Calculated properties

* Si4CGe3 (P3m1), (11-20) slab, 7.4 Å thick: DFT-r2SCAN electron affinity (EA) 4.43 eV
* Ag2CuSbSe4 (I-42m), (100) slab, 5.7 Å thick: MACE-MPA-0 (machine-learned potential) surface energy per unit area 0.37 J/m²
* Ba4P2O (Cmce), (110) slab, 6.5 Å thick: DFT-HSE06 electron affinity (EA) 1.48 eV
* CdSn5O6 (Pm), freestanding sheet, 1-layer-thick film: rev-vdW-DF2 (remark: doubtful) electron affinity (EA) 3.52 eV
* HfTiCo2Cu2Al2 (P-4m2), neutral Al vacancy (14-fold site), 32-atom cell, from the pure elements: DFT-r2SCAN energy of formation 3.29 eV
* Mg3Au12In (P4/mmm), Li on the Au site (Li_Au) (site 4 of 5), 1 out of 24: r2SCAN+D3(BJ)-ATM substitution energy -0.65 eV
* Sc6As2S (C2/m): DFT-PBEsol cell volume per atom 19.7 A^3/atom
* Y2IrRh (P4/mmm), neutral Y-on-Ir antisite, 32-atom cell, from the pure elements: DFT-r2SCAN energy of formation 2.85 eV
* CaMnRuSi2 (I-4m2), (100) slab, 7.9 Å thick: DFT-r2SCAN electron work function 3.94 eV
* Hf2IrPd, (001)-oriented slab, slab thickness of about 9 Å, surface indexed in the ordered cell: DFT-PBEsol electronic DOS in a window of about ±0.2 eV centered on the Fermi energy 0.682 states/eV per atom
* Hf4S5Te3 (Pm), neutral vacant Hf site (Va_Hf) (site 4 of 4), periodic cell with 24 atoms: r2SCAN+rVV10 calculated largest spacing between adjacent energy levels near the Fermi level 0.334 eV, calculated HOMO-LUMO energy gap ΔEHL 0.334 eV
* Ta4W3Mo4 (C2/m), neutral Ta-on-Mo antisite (next to 3 Mo, 2 Ta and 3 W), 44-atom cell, from the pure elements: DFT-HSE06 (remark: doubtful: it includes the strain energy of another functional's geometry) energy of formation -0.10 eV
* TaNb2Mn3 (P4/mmm), neutral vacant Mn site (Va_Mn) (next to 4 Nb and 4 Ta), periodic cell with 24 atoms: DFT-r2SCAN electronic DOS in a window of about ±0.4 eV centered on the Fermi energy 0.408 states/eV per atom
* VO2 (P-1), (100) slab, 13.8 Å thick: DFT-r2SCAN magnetic moment per atom 0.33 μ_B/atom
* ZrCoZn4 (Pmma), Cu substituting for Co, 25% Cu: rMS-RPBEl electronic DOS in a window of about ±0.4 eV centered on the Fermi energy 0.469 states/eV per atom
* Ta6Ru7 (R-3m), neutral vacant Ru site (Va_Ru) (6-fold site), 52-site supercell, μ_Ta at the Ta-rich limit: r2SCAN+SOC (remark: doubtful: it includes the strain energy of another functional's geometry) energy of formation 1.59 eV
* B2 LaIn, neutral vacant La site (Va_La), 32-site supercell, μ_In at the In-rich limit: SevenNet-0 (machine-learned potential) energy of formation 0.30 eV
* Ti3ZnN (P63/mmc), neutral H at an interstitial site (H_i), periodic cell with 30 atoms: DFT-PBEsol electronic DOS in a window of about ±0.4 eV centered on the Fermi energy 0.451 states/eV per atom
* ZnTa2N4 (Fd-3m), neutral vacant Ta site (Va_Ta), periodic cell with 28 atoms: vdW-DF-cx (remark: doubtful: the moment doesn't fit the electron count, so bands are partly filled on this k-mesh) net spin magnetisation per cell 1.216 μ_B, largest local spin magnetic moment μ_spin 0.178 μ_B
* Rh5CuAl6 (Immm), (001) surface, 19.1 Å film: DFT-r2SCAN electron work function 4.79 eV
* B11 TiAg: DFT-HSE06 (remark: doubtful) electronic DOS in a window of about ±0.2 eV centered on the Fermi energy 0.268 states/eV per atom, avg. Fermi velocity vF 6.146 10⁵ m/s
* BaZnTiSe4 (P4/nbm), (100) surface, 12.2 Å film: DFT-PBEsol electron affinity (EA) 4.15 eV
* SrCu2Se2 (P-3m1), (11-20) slab, 8.2 Å thick: WC ionization potential 3.72 eV
* VRu8 (I4/mmm): r2SCAN+D3(BJ)-ATM electronic DOS in a window of about ±0.4 eV centered on the Fermi energy 1.110 states/eV per atom
* MgGa3 (Pm-3m), neutral vacant Mg site (Va_Mg), periodic cell with 32 atoms: DFT-PBEsol (remark: doubtful) electronic DOS in a window of about ±0.4 eV centered on the Fermi energy 0.423 states/eV per atom
* Al5As3Sb2 (R3m), Ge on the As site (Ge_As) (site 1 of 3), 1 out of 21: DFT-r2SCAN (remark: doubtful) substitution energy 1.56 eV
* TaWAu (P4/nmm): DFT-PBEsol frequency of the lowest Γ-point optical mode (negative values denote imaginary frequencies) 82.56 1/cm
* MgScIr4Ga2 (P4/mmm), neutral vacant Mg site (Va_Mg), periodic cell with 32 atoms: DFT-HSE06 electronic DOS in a window of about ±0.4 eV centered on the Fermi energy 0.227 states/eV per atom
* RbAlSbH (R3m), (11-20) slab, 8.7 Å thick: TASK electron affinity (EA) 1.71 eV
* CrPt3 (I4/mmm), neutral Pt-on-Cr antisite, 32-atom cell, Cr-rich: DFT-PBEsol energy of formation 1.06 eV
* Zr2TiSe6, neutral Se-on-Ti antisite in a sheet, 36-atom cell: DFT-r2SCAN calculated largest spacing between adjacent energy levels near the Fermi level 0.719 eV, calculated HOMO-LUMO energy gap ΔEHL 0.719 eV
* KAgSe (P4/nmm), (100) surface, 8.9 Å film: DFT-HSE06 calculated minimum direct energy gap 1.485 eV